Calculated properties

Mn2FeNiGe2 in Amm2
functional: r²SCAN
remark: doubtful
excess enthalpy over a mechanical mixture of P63/mmc MnFeGe and P63/mmc MnNiGe: 17.08 meV/atom

Mn4Fe3NiGe4 in Imm2
functional: r²SCAN
remark: doubtful
excess enthalpy over a mechanical mixture of P63/mmc MnFeGe and P63/mmc MnNiGe: -5.049 meV/atom